{"compound": "cesium rubidium arsenide CsRb2As", "space_group": "Fm-3m, no. 225", "method": "HSE", "theoretical smallest direct gap [eV]": 1.45}
{"compound": "BiVO4 (bismuth vanadate)", "space_group": "Ama2, no. 40", "method": "r²SCAN", "theoretical smallest direct gap [eV]": 3.05}
{"compound": "copper gold chromium oxide CuAuCrO5", "space_group": "P2_1/m, no. 11", "method": "r2SCAN+U", "theoretical smallest direct gap [eV]": 1.14}
{"compound": "aluminum tin fluoride AlSnF7", "space_group": "Cmcm, no. 63", "method": "HSE", "theoretical smallest direct gap [eV]": 5.01}
{"compound": "tin arsenide Sn3As4", "space_group": "I-42m, no. 121", "system": "without spin polarization", "method": "r2SCAN+rVV10", "theoretical smallest direct gap [eV]": 0.34}
{"compound": "Sc3AsSe6", "space_group": "Cm, no. 8", "method": "r2SCAN+rVV10", "theoretical smallest direct gap [eV]": 0.70}
{"compound": "cesium indium oxide CsInO2", "space_group": "R-3m, no. 166", "method": "HSE", "theoretical smallest direct gap [eV]": 3.61}
{"compound": "barium samarium magnesium nitride Ba2SmMgN3", "space_group": "C2/m, no. 12", "method": "r²SCAN", "remark": "4f levels left out", "theoretical smallest direct gap [eV]": 1.38}